## amorphous InGaZnO4 of low density (5.24 g/cm³), O atom (bonded to 1 Ga and 2 Zn; to 1 In, 1 Ga and 1 Zn without the defect; 1.63 Å from the defect) at an O vacancy (charge +2; the missing O was bonded to 1 In, 2 Ga and 1 Zn; nearest metals Ga at 1.9 Å, Ga at 2.0 Å, Zn at 2.1 Å, In at 2.5 Å and Zn at 3.7 Å)
DFT-r2SCAN results
remark: such values missed their lab check; a learned potential made the glass; includes a lasting rearrangement of the glass
¹⁷O C_Q: 5.57 MHz
EFG asymmetry parameter η: 0.71

## amorphous Ga2O3, O atom (bonded to 3 Ga; 3.80 Å from the defect) at interstitial H (charge +1; as a hydroxyl; nearest metals Ga at 2.4 Å, Ga at 2.5 Å, Ga at 2.7 Å, Ga at 3.1 Å and Ga at 3.3 Å)
LAK on r²SCAN geometries results
remark: such values missed their lab check; a learned potential made the glass; includes a lasting rearrangement of the glass
¹⁷O C_Q: 5.46 MHz